{"compound": "Sc₂Mo₃Si", "space_group": "P6₃/mmc, No. 194", "method": "PBE", "volume [Å³ per atom]": 17.5}
{"compound": "K3CrBr5F", "space_group": "Pm", "method": "r2SCAN+U", "volume [Å³ per atom]": 29.6}